Simulation summary

- dissociation of adsorbed CH3CH2I into adsorbed C2H5 and I on I-precovered Ir(111) (4.8 I atoms per nm²), 1.03 nm² cell: harmonic transition-state theory on rev-vdW-DF2 (remark: this method missed its lab check on clean surfaces' barriers; further bonds break past the saddle) log10(k_1/s⁻¹), forward step, T = 200 °C 10.4, log10(k_1/s⁻¹), forward step, T = 300 °C 10.7, log10(k_1/s⁻¹), forward step, T = 400 °C 11.0, log10(k_rev/s⁻¹) at 300 °C, per site at unit coverages 5.6
- Ru(0001), with a quarter layer of O in hcp hollows (2×2), band of the C-C stretch of CH bonded to two C and Pt (mixed with the bend of CH bonded to two C and Pt; C-C stretch of CH2 bonded to C and Ru; the 4th highest in wavenumber of 4 such; one mode per cell) at the reacting site after the step Pt(MeCp)Me3 → C9H15Pt* + H* (Pt(MeCp)Me3 dissociates at a C-H bond of the ring's methyl), 1.0 nm² cell: PBEsol (remark: the product may have lower forms) mean length of the bonds involved in the stretch 1.428 Å
- indium gallium oxide (amorphous, 1 In per 1 Ga), In atom (bonded to 6 O at 2.05 to 2.35 Å), defect-free, quenched sample 6: HSE06 on r2SCAN geometries (remark: such values missed their lab check, which had only other elements; a learned potential made the glass) indium-115 quadrupolar coupling C_Q 295 MHz
- gaseous TiPh(OMe)3, name: trimethoxo(phenyl)titanium: ωB97M-V//ωB97X-D3(BJ) (remark: not checked against measurements) ionisation energy (vertical) 8.52 eV, adiabatic ionisation potential (AIP) 7.94 eV, adiabatic electron affinity EA_ad 0.79 eV, vertical detachment energy of the anion 1.48 eV